MgHg4STe4 [I-4m2] | PBEsol | formation energy per atom -0.27 eV atom⁻¹
Cs2Te5 [C2/m] | AM05 (remark: doubtful: it includes the strain energy of another functional's geometry) | formation energy per atom -0.55 eV atom⁻¹
Pb2SSe [C2/m] | r2SCAN+rVV10+SOC | formation energy per atom -0.59 eV atom⁻¹
AgScTe2 [P-3m1] | PET-OMat-S (machine-learned potential) | formation energy per atom -0.78 eV atom⁻¹
Zr2P2TeSe [Imm2] | HSE06 | formation energy per atom -1.14 eV atom⁻¹
MgZn2Se2Te [P3m1] | PET-OMat-S+D3(BJ) (machine-learned potential) | formation energy per atom -0.66 eV atom⁻¹
AlCoMn2 [P4mm] | PBEsol (remark: doubtful) | formation energy per atom -0.26 eV atom⁻¹
Hf2Mg2SrO7 [I4/mmm] | r2SCAN (remark: doubtful: two programs disagree under PBEsol) | formation energy per atom -3.39 eV atom⁻¹
NiCoB2 [Amm2] | PBEsol | formation energy per atom -0.37 eV atom⁻¹
IrNi3 [Pm-3m] | HSE06 (remark: doubtful: it includes the strain energy of another functional's geometry) | formation energy per atom 0.23 eV atom⁻¹
SbP5 [Cm] | r2SCAN+D3(BJ) | formation energy per atom 0.09 eV atom⁻¹
Pt4Sc4MgLi3 [P-1] | PET-MAD-S 1.6 (machine-learned potential) | formation energy per atom -0.93 eV atom⁻¹